Calculated properties

HoZnPO [R-3m]
functional: r2SCAN shifted to the HSE06 gap
RI (long-wavelength limit): 2.76
optical dielectric constant: 7.64
n(589 nm): 2.99
Δn(λ → ∞): 0.035
birefringence at a wavelength of 589 nm: 0.025
photon energy at which the direct absorption coefficient reaches 1 μm⁻¹: 2.75 eV

K3CrH7 [Fmm2]
functional: r2SCAN shifted to the HSE06 gap
RI (long-wavelength limit): 1.69
optical dielectric constant: 2.86
n(589 nm): 1.72
Δn(λ → ∞): 0.035
birefringence at a wavelength of 589 nm: 0.037
V_d: 32

Ag2Te2O5 [Ima2]
functional: r2SCAN+rVV10 shifted to the HSE06 gap
RI (long-wavelength limit): 2.25
optical dielectric constant: 5.05
n(589 nm): 2.33
Δn(λ → ∞): 0.162
birefringence at a wavelength of 589 nm: 0.187
V_d: 19

CuZnP2O7 [C2]
functional: r2SCAN shifted to the HSE06 gap
RI (long-wavelength limit): 1.71
optical dielectric constant: 2.93
n(589 nm): 1.74
Δn(λ → ∞): 0.101
birefringence at a wavelength of 589 nm: 0.116
V_d: 40

HfNH [F-43m]
functional: r2SCAN shifted to the HSE06 gap
RI (long-wavelength limit): 2.85
optical dielectric constant: 8.12
n(589 nm): 3.06
V_d: 10
photon energy at which the direct absorption coefficient reaches 1 μm⁻¹: 3.31 eV
calculated onset energy in excess of the band gap E_g: 0.29 eV

K3Hg2SbO6 [C2/m]
functional: r2SCAN shifted to the HSE06 gap
RI (long-wavelength limit): 1.95
optical dielectric constant: 3.82
n(589 nm): 2.01
Δn(λ → ∞): 0.227
birefringence at a wavelength of 589 nm: 0.256
V_d: 21

AgCuHfSe3 [Cmcm]
functional: r2SCAN shifted to the HSE06 gap
RI (long-wavelength limit): 3.33
optical dielectric constant: 11.1
n(589 nm): 4.06
Δn(λ → ∞): 0.355
birefringence at a wavelength of 589 nm: 1.000
photon energy at which the direct absorption coefficient reaches 1 μm⁻¹: 1.11 eV

BaMgO2 [P3121]
functional: r2SCAN shifted to the HSE06 gap
RI (long-wavelength limit): 1.80
optical dielectric constant: 3.26
n(589 nm): 1.84
Δn(λ → ∞): 0.010
birefringence at a wavelength of 589 nm: 0.012
V_d: 37

Na3NdBi2S6 [C2/m]
functional: r2SCAN shifted to the HSE06 gap
RI (long-wavelength limit): 2.64
optical dielectric constant: 6.96
n(589 nm): 2.87
Δn(λ → ∞): 0.194
birefringence at a wavelength of 589 nm: 0.265
V_d: 8.8

Sr2Al2O5 [Ima2]
functional: r2SCAN shifted to the HSE06 gap
RI (long-wavelength limit): 1.77
optical dielectric constant: 3.14
n(589 nm): 1.79
Δn(λ → ∞): 0.030
birefringence at a wavelength of 589 nm: 0.032
V_d: 53

CsTlCu2I4 [I222]
functional: r2SCAN shifted to the HSE06 gap + spin-orbit coupling
RI (long-wavelength limit): 2.07
optical dielectric constant: 4.27
n(589 nm): 2.17
Δn(λ → ∞): 0.079
birefringence at a wavelength of 589 nm: 0.086
V_d: 13

RbGa(SeO4)2 [P-3]
functional: r2SCAN shifted to the HSE06 gap
RI (long-wavelength limit): 1.68
optical dielectric constant: 2.82
n(589 nm): 1.70
Δn(λ → ∞): 0.008
birefringence at a wavelength of 589 nm: 0.009
V_d: 51

PbFe(SeO4)2 [C2/m]
functional: r2SCAN+U shifted to the HSE06 gap
RI (long-wavelength limit): 1.89
optical dielectric constant: 3.59
n(589 nm): 1.94
Δn(λ → ∞): 0.059
birefringence at a wavelength of 589 nm: 0.062
V_d: 25

Na2HoMoO4(PO4) [Ibca]
functional: r2SCAN shifted to the HSE06 gap
RI (long-wavelength limit): 1.74
optical dielectric constant: 3.02
n(589 nm): 1.76
Δn(λ → ∞): 0.045
birefringence at a wavelength of 589 nm: 0.047
V_d: 40

C6H5N3O2 [P212121]
functional: r2SCAN+rVV10 shifted to the HSE06 gap
RI (long-wavelength limit): 2.02
optical dielectric constant: 4.10
n(589 nm): 2.32
Δn(λ → ∞): 0.423
birefringence at a wavelength of 589 nm: 0.656
V_d: 2.5

Rb2Tc3Se6 [C2/c]
functional: r2SCAN+rVV10 shifted to the HSE06 gap
RI (long-wavelength limit): 3.08
optical dielectric constant: 9.50
n(589 nm): 3.92
Δn(λ → ∞): 0.129
birefringence at a wavelength of 589 nm: 0.594
photon energy at which the direct absorption coefficient reaches 1 μm⁻¹: 1.71 eV

barium germanate [P-1]
functional: r2SCAN shifted to the HSE06 gap
RI (long-wavelength limit): 1.74
optical dielectric constant: 3.01
n(589 nm): 1.76
Δn(λ → ∞): 0.011
birefringence at a wavelength of 589 nm: 0.011
V_d: 49
lab value: BaGeO3 (hexagonal): refractive index 1.678 (at 589 nm, least principal value)

Li2US4 [Imma]
functional: r2SCAN shifted to the HSE06 gap
RI (long-wavelength limit): 2.64
optical dielectric constant: 6.95
n(589 nm): 2.62
Δn(λ → ∞): 0.436
birefringence at a wavelength of 589 nm: 0.894
photon energy at which the direct absorption coefficient reaches 1 μm⁻¹: 1.76 eV

BaHfSe3 [C2/c]
functional: r2SCAN+rVV10 shifted to the HSE06 gap
RI (long-wavelength limit): 3.14
optical dielectric constant: 9.87
n(589 nm): 2.50
Δn(λ → ∞): 0.530
birefringence at a wavelength of 589 nm: 1.115
photon energy at which the direct absorption coefficient reaches 1 μm⁻¹: 0.57 eV

Rb2Se5 [P212121]
functional: r2SCAN+rVV10 shifted to the HSE06 gap
RI (long-wavelength limit): 2.46
optical dielectric constant: 6.06
n(589 nm): 3.01
Δn(λ → ∞): 0.139
birefringence at a wavelength of 589 nm: 0.148
photon energy at which the direct absorption coefficient reaches 1 μm⁻¹: 1.78 eV

TlPbLaBr6 [P-31c]
functional: r2SCAN shifted to the HSE06 gap + spin-orbit coupling
RI (long-wavelength limit): 1.97
optical dielectric constant: 3.90
n(589 nm): 2.05
Δn(λ → ∞): 0.047
birefringence at a wavelength of 589 nm: 0.054
V_d: 17

RbKBeI4 [P21/m]
functional: r2SCAN+rVV10 shifted to the HSE06 gap
RI (long-wavelength limit): 1.86
optical dielectric constant: 3.46
n(589 nm): 1.91
Δn(λ → ∞): 0.007
birefringence at a wavelength of 589 nm: 0.008
V_d: 27

Na2Mn2(C2O4)(SO3)2·2H2O [C2/c]
functional: r2SCAN+U+rVV10 shifted to the HSE06 gap
RI (long-wavelength limit): 1.63
optical dielectric constant: 2.66
n(589 nm): 1.65
Δn(λ → ∞): 0.084
birefringence at a wavelength of 589 nm: 0.091
V_d: 46

RbCuHF6 [P1]
functional: r2SCAN shifted to the HSE06 gap
RI (long-wavelength limit): 1.64
optical dielectric constant: 2.70
n(589 nm): 1.72
Δn(λ → ∞): 0.176
birefringence at a wavelength of 589 nm: 0.217
V_d: 9.6